DFT results

Formula & Symmetry & Method & Remark & Energy of mixing from SbPS and BiPS in the P1 structure [meV/atom] \\
\hline
BiSbP$_2$S$_2$ & P1 & rVV10 & doubtful: the cell and its end members may not have kept one structure & 3.695 \\